At the rVV10 level, ordered MoS₀.₅Se₁.₅ [Pmc2₁, #26] shows a calculated direct gap Eg,dir of 1.148 eV.
At the PET-OMAD-S (machine-learned potential) level, a neutral Ag vacancy (site 4 of 4) in Ag7Cu2 [C2/m] (27-atom cell, Cu-rich) shows a formation energy of 1.10 eV.
At the HSE06 level, a Heusler AlPd₂Sc(1 1 0) slab [Fm3̄m, #225] (d_slab = 11.1 Å) (remark: doubtful: it includes the strain energy of another functional's geometry) shows an E_surf of 1.35 J/m^2.
At the r2SCAN+rVV10 level, the neutral O self-interstitial (Oᵢ) in CrFLi₂O₂ [P3̄m1, #164] (24-atom simulation cell) (remark: not the ground state) shows a net spin magnetization integrated over the cell of 12 μB and a highest spin moment of any atom of 2.565 μB.
According to LDA, a CdHg₄S₆Zn(0 1 0) slab [Cm, #8] (d_slab = 6.1 Å) has an ionisation energy of 5.86 eV.
At the PBEsol level, Ir4CuAlGa2 [Amm2] shows a heat of formation of -0.43 eV atom⁻¹.
At the r2SCAN+rVV10 level, Mn on the W site (Mn_W) in BaO₆W₂ [C2/m, #12] (1/8 substitution) (remark: doubtful: it includes the strain energy of another functional's geometry) shows a substitution energy of -0.49 eV.
According to PBEsol, a neutral Cu interstitial in Ba2SrB2O6 [C2/m] (33-atom cell) (remark: doubtful) has a net spin magnetization integrated over the cell of 0.333 μB and a highest spin moment of any atom of 0.013 μB.
At the WC level, Cs2MgZnAg2S4 [C222] (remark: doubtful) shows an average electron effective mass of 0.41 m_e.
At the PET-MAD-S 1.6 (machine-learned potential) level, BaBePH [P3m1] (remark: without LO-TO splitting) shows a highest Γ-point phonon frequency of 1548 cm-1.
At the PET-OMat-S (machine-learned potential) level, a neutral H interstitial (Hᵢ) in AgCu₃Pt [I4mm, #107] (25 atoms per supercell, pure elements as reference) shows a formation energy of 0.25 eV.
According to r2SCAN+D3(BJ), a sheet of Ga2SnI6 [R3] (2 layers) has an EA of 3.56 eV.
According to LDA, Au substituting for Co in L12 TaCo3 [Pm-3m] (1 in 24) has a density of states within about 0.4 eV of the Fermi energy of 1.088 states/eV per atom.
According to PBEsol, a neutral Co monovacancy (V_Co) (site 1 of 3) in Co₅TaTi₆ [Immm, #71] (24-atom simulation cell) has an average outward relaxation of the first-neighbor shell around the defect of -0.043 Å and a maximum displacement of a host atom from its unrelaxed position of 0.074 Å.
At the PBEsol level, ordered TiTa₀.₅Nb₀.₅C₂ [P4mm, #99] shows a K0 of 299 GPa.
According to Stillinger-Weber (force field), an ordered Cd₀.₅Hg₀.₅S(1 0 0) slab [P4̄m2, #115] (d_slab = 10.4 Å) has an E_surf of 0.79 J/m^2.
According to PET-MAD-S 1.6 (machine-learned potential), a neutral C-on-B antisite (C_B) in B₂CCaPt₂ [I4/mmm, #139] (30 atoms per supercell, pure elements as reference) has a formation energy of 2.14 eV.
According to HSE06, an ordered In₀.₇₅Ga₀.₂₅P₀.₂₅Sb₀.₇₅(0 1 0) slab [Cm, #8] (d_slab = 8.8 Å) has an EA of 3.64 eV.
According to HSE06, a neutral Sr-on-Ca antisite (Sr_Ca) in CaNbO₆Sr₂ [P2₁/c, #14] (40 atoms per supercell, pure elements as reference) (remark: doubtful: it includes the strain energy of another functional's geometry) has a formation energy of 0.68 eV.
At the PBEsol level, In3GaAl2P6 [C222] shows a hole effective mass (harmonic mean over directions) of 0.223 m_e and a median optical excitation energy of 4.195 eV.
According to PET-MAD-S 1.6 (machine-learned potential), an InPd₇Sb₂(1 0 0) slab [I4/mmm, #139] (d_slab = 8.0 Å) has an E_surf of 1.17 J/m^2.
At the r2SCAN+SOC level, the neutral As self-interstitial (Asᵢ) in Al₂As₃Ga₆N₅ [P1, #1] (32 atoms per supercell, pure elements as reference) (remark: doubtful: it includes the strain energy of another functional's geometry) shows a formation energy of 3.27 eV.
According to PBEsol, a Co₃FeNi₈(101̄0) slab [P3̄1m, #162] (d_slab = 3.7 Å) has a calculated band-gap energy of 0.00 eV.
According to r2SCAN, a neutral Fe vacancy (site 1 of 4) in Fe15Pd [Pm-3m] (32-atom cell) has a density of states within about 0.4 eV of the Fermi energy of 0.639 states/eV per atom, a spin polarization near the Fermi level of -61.66 %, a net spin magnetization integrated over the cell of 80.06 μB and a highest spin moment of any atom of 3.003 μB.